Within r2SCAN meta-GGA, SrRu2Sn3 [Cmcm] is found to have a mean Bader basin volume (Sr) of 20.1 Å³, a mean Bader basin volume (Ru) of 21.4 Å³ and a mean Bader basin volume (Sn) of 23.7 Å³.
Within r2SCAN meta-GGA, V2Mn3Ga [Cmmm] (remark: metallic, and in good metals electrons carry most of the heat) is found to have a bulk over shear modulus of 1.24, a longitudinal sound speed of 5.39 km/s, a transverse sound speed of 3.36 km/s, a mean sound speed of 3.70 km/s, a Debye temperature of 461 K and a minimum lattice thermal conductivity of 1.2 W/(m K).
Pd4AgAu [Cmmm] was studied in r2SCAN meta-GGA (remark: metallic, and in good metals electrons carry most of the heat), where its bulk over shear modulus equals 3.58, its longitudinal sound speed equals 4.17 km/s, its transverse sound speed equals 1.88 km/s, its mean sound speed equals 2.12 km/s, its Debye temperature equals 252 K and its minimum lattice thermal conductivity equals 0.70 W/(m K).
Within r²SCAN+rVV10, C14H14CoN8O2 [P21/c] is found to have an elastic constant (C11) of 20.2 GPa, an elastic constant (C12) of 11.0 GPa, an elastic constant (C13) of 10.7 GPa, an elastic constant (C22) of 42.1 GPa, an elastic constant (C23) of 18.3 GPa and an elastic constant (C33) of 21.0 GPa.